First-principles data

An In atom (neighbours O at 2.07, 2.07, 2.13, 2.18 and 2.25 Å; nearest metal Ga at 2.92 Å; 4.97 Å from the defect) at an O vacancy (charge +1; the missing O was bonded to 1 In and 2 Zn; nearest metals Zn at 2.0 Å, In at 2.2 Å, Zn at 2.9 Å, Ga at 3.1 Å and Ga at 3.3 Å) in a-InGaZnO4 (low density, 5.24 g/cc) was studied in r²SCAN (remark: a learned potential made the glass; it may ionize in a larger cell; this form is never the stable one in HSE06), where its s-channel spin population in the atom's projector augmented-wave sphere equals 0.008 electrons, its on-site p spin magnetisation within the PAW radius equals 0.001 electrons and its d component of the site-projected spin magnetisation (PAW sphere) equals 0.000 electrons.